First-principles data

With HSE, we obtain for CsNa2P (R3m) (in the CsNa2As lattice) a mean nearest-neighbour distance of 3.095 Å and a mean distance d_avg of the 6 nearest atoms from the P site of 2.984 Å.